First-principles data

We ran r²SCAN on Y6C2Se2S (space group C2/m) and found that its Y-4d N(E_F) per eV per Y atom is 0.47, its C-2p N(E_F) per eV per C atom is 0.076, its Se-4p N(E_F) per eV per Se atom is 0.053 and its S-3p N(E_F) per eV per S atom is 0.036.
When Mg2PdAu4Zn (space group P4/mmm) is calculated with r²SCAN, the Pd-4d N(E_F) per eV per Pd atom is 0.28, the Au-5d N(E_F) per eV per Au atom is 0.072 and the Zn-3d N(E_F) per eV per Zn atom is 0.004.
When PdTiTe2 (space group P21/c) is calculated with r2SCAN+rVV10, the Pd-4d N(E_F) per eV per Pd atom is 0.051, the Ti-3d N(E_F) per eV per Ti atom is 0.27, the Te-5s N(E_F) per eV per Te atom is 0.001 and the Te-5p N(E_F) per eV per Te atom is 0.040.
When LiTeI4 (space group Cccm) is calculated with r2SCAN+rVV10, the Te-5s N(E_F) per eV per Te atom is 0.022, the Te-5p N(E_F) per eV per Te atom is 0.38 and the I-5p N(E_F) per eV per I atom is 0.11.